We ran r2SCAN+rVV10 on perovskite SrTiO3 with 2 Nd for Sr and 2 Al for Ti in 8 formula units (one quasi-random cell, stress-free, space group Cm) (remark: not checked against measurements) and found that its mean Al–X distance (X = bonded atom) is 1.922 Å, its smallest nearest-neighbor distance around Al is 1.919 Å, its CN_eff(Al) is 6, its maximum displacement of aluminum atoms from their ideal sites is 0.01 Å and its maximum displacement of oxygen atoms from their ideal sites is 0.42 Å.